First-principles data

formula & symmetry & case & functional & remark & result \\
\hline
barium zinc germanide (Ba$_{3}$Zn$_{2}$Ge$_{2}$) & Immm, no. 71 & - & HSE & - & cell volume per atom 31 Å³/atom \\
K$_{2}$GeBr$_{6}$ & I4/m, no. 87 & on the lattice of K2GeCl6 & TPSSh & - & computed E$_{g}$ 1.4 eV \\
intermetallic Fe$_{3}$Co$_{4}$Sn$_{2}$ & P$\bar{3}$m1, no. 164 & - & AM05+SOC & - & net magnetization 1.5 μB/atom \\
W$_{2}$MoSe$_{3}$STe$_{2}$ & P1, no. 1 & P1 order with 38% unlike pairs & PET-OMat-S+D3(BJ) (machine-learned potential) & - & E$_{rel}$ (reference: Cm ordering, 42% unlike pairs) -3.105 meV atom⁻¹ \\
rubidium vanadium sulfide (RbVS$_{2}$) & R$\bar{3}$m, no. 166 & - & GGA-PBEsol & - & minimum optical phonon frequency ω$_{min}$ at the Γ point (imaginary modes negative) 89.58 cm⁻¹ \\
RbAgSiCl$_{6}$ & P312, no. 149 & - & rMS-RPBEl & - & cell volume per atom 33 Å³/atom \\
intermetallic IrAl$_{8}$ & I4/mmm, no. 139 & - & GGA-PBEsol & - & cell volume per atom 15 Å³/atom \\
calcium manganese oxide (CaMn$_{2}$O$_{5}$) & Pmmn, no. 59 & +1% uniaxial strain along [001] & M06-SX & - & net magnetization 0.0 μB/atom \\
ordered Ba$_{3}$Sn$_{0.5}$Si$_{0.5}$O & P4/mmm, no. 123 & - & HSE & doubtful: it includes the strain energy of another functional's geometry & formation energy -1.4 eV/atom \\
LiTlO & Pmmn & - & MACE-MPA-0 (machine-learned potential) & doubtful: it relaxed to a cell whose proportions differ from the given one's by over 8% & bulk elastic modulus 30 GPa \\
PbZn$_{4}$S$_{4}$Te & Imm2, no. 44 & - & HSE & - & formation energy -0.7 eV/atom \\
ordered Sn$_{0.5}$Ge$_{2.5}$N$_{4}$ & F$\bar{4}$3m, no. 216 & - & HSE06+BSE & - & refractive index at λ = 589 nm from the Bethe–Salpeter equation 2.646 \\
Y4Li4Se3STe4 & Pm & - & r²SCAN & - & formation energy -1.7 eV/atom \\
barium copper telluride (BaCuTe$_{2}$) & P4/nmm, no. 129 & +0.5% biaxial strain in the (001) plane & r²SCAN & - & lattice constant a 4.934 Å; cell length c 10.28 Å; mass per unit volume 6.051 g cm⁻³; mean nearest-neighbour distance 2.836 Å; shortest Cu–X distance (X in the first shell) 2.551 Å; longest center-to-vertex distance in the Cu coordination polyhedron 2.721 Å \\
strontium rhodium arsenide (SrRhAs) & P2$_{1}$3, no. 198 & - & r²SCAN & - & DOS within ~0.4 eV of E$_{F}$ 0.308 states/eV per atom \\
intermetallic TaRhCoCu & F$\bar{4}$3m, no. 216 & - & GGA-PBEsol & - & minimum optical phonon frequency ω$_{min}$ at the Γ point (imaginary modes negative) 169.3 cm⁻¹ \\